Computed values

According to r²SCAN, Ca2Cu3 in Cmce has a ħω_p of 4.53 eV, an rms Fermi velocity ⟨v_F²⟩^(1/2) of 5.74 ×10⁵ m/s, a λ × ρ$_{0}$ of 14.7 ×10⁻¹⁶ Ω m², a ħω_p,min of 3.31 eV, a largest principal value of ω$_{p}$ of 5.30 eV and a ρ$_{0λ}$ along the best axis of 11.5 ×10⁻¹⁶ Ω m².